Calculated properties

| Crystal | Case | Method | Remark | (+1/0) defect level below the bottom of the conduction band [eV] | (0/-1) defect level below the bottom of the conduction band [eV] | (+1/0) defect level above the top of the valence band [eV] | (0/-1) defect level above the top of the valence band [eV] |
|---|---|---|---|---|---|---|---|
| N_O in a-InGaZnO4 (cooling rate 270 K/ps) | O position, pre-defect bond distances (Å): 1.87 (Ga), 2.03 (Zn), 2.05 (Zn), 2.26 (In) | HISS | a learned potential made the glass; not checked against measurements, and a related check on crystals missed; a single hole may be bound too weakly; one site in one model | 1.21 | 2.04 | 2.21 | 1.38 |